Calculated properties

- alpha-Al2O3 (space group #167), F-on-O substitution adjacent to a Cl-on-O substitution (FO–ClO), charge +1, spin 1/2, about C1 symmetry, nucleus: O with 4 Al at 1.77 to 2.20 Å, 2.2 Å from the atom with the most spin: DD-PBE0 on HSE06 geometries (remark: this charge is never the stable one) isotropic ¹⁷O HFCC -138 MHz, A_dip(¹⁷O) (A∥ = A_iso + 2A_dip) -13.7 MHz, ¹⁷O quadrupolar coupling constant CQ -2.47 MHz, Voronoi atomic spin population ρ 0.104 electrons
- m-HfO2, S-on-O substitution adjacent to a F-on-O substitution (SO–FO), charge 0, spin 1/2, on the O site with 3 Hf at a mean 2.08 Å and the O site with 3 Hf at a mean 2.08 Å, about C1 symmetry, nucleus: O with 4 Hf at 2.12 to 2.28 Å, 2.14 Å from the atom with the most spin: DD-PBE0 on HSE06 geometries (remark: this charge is never the stable one) isotropic ¹⁷O HFCC 0.00 MHz, A_dip(¹⁷O) (A∥ = A_iso + 2A_dip) -7.02 MHz, ¹⁷O quadrupolar coupling constant CQ -0.45 MHz, Voronoi atomic spin population ρ 0.082 electrons